| formula | symmetry | theory | remark | energy of formation [eV/atom] |
|---|---|---|---|---|
| NbZrC | P3m1 | MS2 | doubtful: it includes the strain energy of another functional's geometry | -0.6 |
| InGaB2P3Sb | Cm | DFT-r2SCAN | - | 0.0 |
| Mg2HgSn | Fm-3m | DFT-PBEsol | - | -0.2 |
| Ga7P6Sb | R3m | SevenNet-l3i5 (machine-learned potential) | - | -0.3 |